{"compound": "Pt2Au", "space_group": "P-3m1", "system": "(0001) facet, film thickness 13.9 Å", "method": "rVV10+SOC", "work function Φ [eV]": 5.99}
{"compound": "Sc2InN", "space_group": "Cmcm", "system": "(001) facet, film thickness 6.7 Å", "method": "r²SCAN+D3(BJ)-ATM", "work function Φ [eV]": 3.38}
{"compound": "ZrTiSe2Te2", "space_group": "Pm", "system": "two-dimensional crystal, thickness 1 layer", "method": "DFT (r2SCAN)", "work function Φ [eV]": 5.13}
{"compound": "Mg2PdAl", "space_group": "P63/mmc", "system": "(0001) facet, film thickness 12.9 Å", "method": "DFT (r2SCAN)", "work function Φ [eV]": 3.10}
{"compound": "Nb2MoGa2", "space_group": "P4/mbm", "system": "(101) facet, film thickness 9.3 Å", "method": "hybrid DFT (HSE06)", "work function Φ [eV]": 4.00}
{"compound": "Ti2PBi", "space_group": "P63/mmc", "system": "(11-20) facet, film thickness 3.6 Å", "method": "DFT (r2SCAN)", "work function Φ [eV]": 4.68}
{"compound": "BaRuP", "space_group": "P4/nmm", "system": "(101) facet, film thickness 14.9 Å", "method": "r²SCAN+SOC", "work function Φ [eV]": 3.15}
{"compound": "NaCa3Bi2H", "space_group": "Immm", "system": "(100) facet, film thickness 11.5 Å", "method": "DFT-PBEsol", "work function Φ [eV]": 3.36}
{"compound": "CaNiIn2", "space_group": "Cmcm", "system": "(001) facet, film thickness 3.8 Å", "method": "AM05", "work function Φ [eV]": 3.32}
{"compound": "Pt5Sn", "space_group": "C2/m", "system": "(100) facet, film thickness 4.2 Å", "method": "HISS", "work function Φ [eV]": 5.00}
{"compound": "FeCoTe4", "space_group": "P2/m", "system": "two-dimensional crystal, 2-layer slab", "method": "rVV10", "work function Φ [eV]": 4.90}
{"compound": "BaSrIn", "system": "thin film exposing the (110) face, t ≈ 14 Å, outermost Ba atoms replaced with Ca", "method": "hybrid DFT (HSE06)", "work function Φ [eV]": 2.81}